{"formula": "RbFeP3O9", "sg": "P1", "xc": "HSE06", "size of the largest magnetic moment inside any iron atomic sphere [μB]": 3.51}